DFT results

ordered ScZr1.5Ti0.5NbC4 (No. 12) by DFT (r2SCAN) → V/N 12.0 Å^3/atom
ordered Cd0.8Zn0.2S0.6Se0.4 (No. 8) by DFT-PBEsol → bulk modulus B0 60 GPa
RbTl3I4 (Cmmm), neutral H interstitial, 32-atom cell by DSH (remark: doubtful) → theoretical largest gap near EF 2.038 eV
Hf3PtS8, isolated sheet by HISS → theoretical largest gap near EF 2.358 eV, theoretical energy gap between occupied and unoccupied states 2.358 eV
SrZrO3 (Pnma), P substituting for O (site 2 of 2), 1 in 24 by ωB97X → theoretical energy gap between occupied and unoccupied states 6.658 eV, total spin moment ms of the cell 1 μ_B, highest spin moment of any atom 0.351 μ_B
Mg2AuZn3 (Fmmm), neutral Au-on-Mg antisite (next to 2 Au, 2 Mg and 10 Zn), 36-atom cell, from the pure elements by hybrid DFT (HSE06) (remark: doubtful: it includes the strain energy of another functional's geometry) → formation energy 0.13 eV
MgY2Zn3 (P-3m1), La substituting for Y (site 3 of 3), 1 in 12 by SevenNet-0 (machine-learned potential) → energy of substitution 0.14 eV
Cs3Li3Fe3AsS5 (No. 1), dopants far apart by r2SCAN+rVV10 → total spin moment ms of the cell 22 μ_B, highest spin moment of any atom 3.386 μ_B